{"compound": "LiY intermetallic", "space_group": "Cmcm", "method": "DFT-r2SCAN", "cell volume per atom [Å^3/atom]": 27.3}
{"compound": "Ca2PtGeP4", "space_group": "P1", "method": "DFT-r2SCAN", "theoretical E_g^dir [eV]": 0.57}
{"compound": "PaNiAg4 intermetallic", "space_group": "P21/m", "method": "DFT-r2SCAN", "mass density [g cm⁻³]": 11.20, "E_compound − E_competing phases [meV/atom]": 131, "atomization energy per atom [eV/atom]": 3.73, "DOS at the Fermi level [per eV per atom]": 0.64}
{"compound": "bismuth oxide (Bi2O3)", "space_group": "R-3", "method": "DFT-r2SCAN", "net magnetization [μ_B/atom]": 0.00}
{"compound": "lanthanum aluminum oxide (La2AlO4)", "space_group": "P-1", "method": "DFT-r2SCAN", "net magnetization [μ_B/atom]": 0.00}
{"compound": "hafnium titanium nitride (HfTi2N4)", "space_group": "P4122", "method": "DFT-r2SCAN", "net magnetization [μ_B/atom]": 0.00}
{"compound": "magnesium metaborate (MgB2O4)", "space_group": "C2/c", "method": "derived from r2SCAN and from diffusion Monte Carlo on cohesion (with LDA's fixed nodes)", "cohesive energy density (CED) from diffusion quantum Monte Carlo [eV/Å³]": 0.807}
{"compound": "Nb6Mn6BeSi3As2", "space_group": "P-6", "method": "DFT-r2SCAN", "cell volume per atom [Å^3/atom]": 14.5}